DFT results

SnSi3CGe3 (Amm2) by LDA → volume 18.0 Å³ per atom
KRbS (#194) by LDA (remark: without LO-TO splitting) → top optical phonon 195 cm⁻¹
TaNi (#123) by r2SCAN → resistivity at 300 K 16.2 μΩ cm
TaW₂S₄ (#12) by PBEsol (remark: without LO-TO splitting) → top optical phonon 404 cm⁻¹